First-principles data

When Hf5Al2C3 in R-3m (+1.5% biaxial strain in the (0001) plane) is calculated with DFT (PBE), the relative change in the (0001) interplanar spacing is -0.775 %.

When wurtzite CdS in P63mc (-0.8% biaxial strain in the (0001) plane) is calculated with DFT (PBE), the relative change in the (0001) interplanar spacing is 0.693 %.

We ran DFT (PBEsol) on Cu3NiPt in R3m (+1% biaxial strain parallel to (0001)) and found that its relative change in the (0001) interplanar spacing is -0.735 %.

When ordered Mg0.5Zn0.5 in P63/mmc (+1% biaxial strain parallel to (0001)) is calculated with DFT (PBEsol), the relative change in the (0001) interplanar spacing is -0.962 %.

When S6W2Zr in P3m1 (-0.5% biaxial strain parallel to (0001)) is calculated with PBE+D3(BJ), the relative change in the (0001) interplanar spacing is 0.185 %.

We ran rVV10 on MoSe2Te2W in P3m1 (+2.25% biaxial strain parallel to (0001)) and found that its relative change in the (0001) interplanar spacing is -1.177 %.

We ran PBE+D3(BJ) on elemental selenium in P3121 (+3% biaxial strain parallel to (0001)) and found that its relative change in the (0001) interplanar spacing is -1.509 %.

We ran DFT (r2SCAN) on thallium monoselenide in P63/mmc (+0.5% biaxial strain parallel to (0001)) and found that its relative change in the (0001) interplanar spacing is -0.379 %.

We ran DFT (PBEsol) on Hf2WMo2C5 in R-3m (-3% biaxial strain in the (0001) plane) and found that its relative change in the (0001) interplanar spacing is 3.196 %.

When CdGeMgO6Si in R3 (-1.5% biaxial strain parallel to (0001)) is calculated with DFT (r2SCAN), the relative change in the (0001) interplanar spacing is 1.027 %.

When Al2MgO6Sn in P-3m1 (-1% biaxial strain parallel to (0001)) is calculated with PBE+D3(BJ), the relative change in the (0001) interplanar spacing is 1.383 %.

We ran DFT (r2SCAN) on Ge11C in P3m1 (+1.6% biaxial strain in the (0001) plane) and found that its relative change in the (0001) interplanar spacing is -0.566 %.

We ran DFT (PBE) on La2P2TeZn in P-6m2 (+1.5% biaxial strain parallel to (0001)) and found that its relative change in the (0001) interplanar spacing is -1.226 %.

We ran DFT (r2SCAN) on BInNSb in P3m1 (-1.2% biaxial strain parallel to (0001)) and found that its relative change in the (0001) interplanar spacing is 0.393 %.

We ran DFT (PBE) on AsGaInP in R3m (-0.5% biaxial strain parallel to (0001)) and found that its relative change in the (0001) interplanar spacing is 0.245 %.

We ran DFT (r2SCAN) on Ge3Hf3N8 in P-6 (-2% biaxial strain parallel to (0001)) and found that its relative change in the (0001) interplanar spacing is 1.296 %.

When K3Cu3As2 in R-3m (+3% biaxial strain in the (0001) plane) is calculated with DFT (r2SCAN), the relative change in the (0001) interplanar spacing is -2.199 %.

When Al2GaInO6 in R3 (-3.6% biaxial strain parallel to (0001)) is calculated with DFT (PBEsol), the relative change in the (0001) interplanar spacing is 2.618 %.

When Zn2NCl in P3m1 (+2% biaxial strain in the (0001) plane) is calculated with PBE+D3(BJ), the relative change in the (0001) interplanar spacing is -1.009 %.

We ran DFT (PBEsol) on Ag2LiCl2Br in P3m1 (+3% biaxial strain in the (0001) plane) and found that its relative change in the (0001) interplanar spacing is -3.984 %.

When TiOF in R-3m (-0.5% biaxial strain in the (0001) plane) is calculated with DFT (PBEsol), the relative change in the (0001) interplanar spacing is 0.813 %.

We ran DFT (PBE) on LaNdO3 in P3m1 (+0.5% biaxial strain parallel to (0001)) and found that its relative change in the (0001) interplanar spacing is -0.569 %.

When FeGe2Mn in P6/mmm (-0.5% biaxial strain parallel to (0001)) is calculated with DFT (LDA), the relative change in the (0001) interplanar spacing is 0.264 %.

We ran rev-vdW-DF2 on BiGeSb3Te7 in P3m1 (-3.6% biaxial strain parallel to (0001)) and found that its relative change in the (0001) interplanar spacing is 4.141 %.

We ran DFT (PBEsol) on MoN2Zr in R-3m (-0.75% biaxial strain parallel to (0001)) and found that its relative change in the (0001) interplanar spacing is 0.861 %.

When NbS2Se2W in P-6m2 (+2% biaxial strain parallel to (0001)) is calculated with PBE+D3(BJ), the relative change in the (0001) interplanar spacing is -0.639 %.

We ran DFT (PBEsol) on FeLaNi4 in P-6m2 (+1.5% biaxial strain parallel to (0001)) and found that its relative change in the (0001) interplanar spacing is -1.118 %.

We ran DFT (PBE) on MoP4TaV2 in P-6m2 (-2% biaxial strain parallel to (0001)) and found that its relative change in the (0001) interplanar spacing is 1.498 %.

We ran DFT (PBE) on zinc metasilicate in R32 (+1% biaxial strain parallel to (0001)) and found that its relative change in the (0001) interplanar spacing is -0.478 %.

When MoSSe in P-6m2 (-2.4% biaxial strain parallel to (0001)) is calculated with PBE+D3(BJ), the relative change in the (0001) interplanar spacing is 0.908 %.

When hexagonal Gd2O3 in P-3m1 (+0.5% biaxial strain in the (0001) plane) is calculated with DFT (PBEsol), the relative change in the (0001) interplanar spacing is -0.610 %.

When Hg2Mg3S4Se in R3m (-2% biaxial strain parallel to (0001)) is calculated with DFT (PBEsol), the relative change in the (0001) interplanar spacing is 2.006 %.